First-principles data

DFT-r2SCAN predicts that NbSi2 (space group P6_222) (C40 structure, in shear on (0001) along [01-10], other stresses relaxed) has a bond length d of the most stretched Si–Si pair at a shear strain of 17.5% of 2.704 Å, a bond length d of the most stretched Si–Si pair at a shear strain of 19.7% of 2.727 Å, a bond length d of the most stretched Si–Si pair at a shear strain of 20.4% of 2.759 Å, a bond length d of the most stretched Si–Si pair at a shear strain of 21% of 2.782 Å, a bond length d of the most stretched Si–Si pair at a shear strain of 21.4% of 2.825 Å and a bond length d of the most stretched Si–Si pair at a shear strain of 21.9% of 2.834 Å.
DFT-r2SCAN gives WSi2 (space group I4/mmm) (C11b structure, in tension along [111], other stresses relaxed) (remark: past the first instability in r2SCAN) a d(Si–Si) (most elongated Si–Si bond, tensile strain ε = 19.7%) of 3.214 Å and a d(Si–Si) (most elongated Si–Si bond, tensile strain ε = 20%) of 3.204 Å.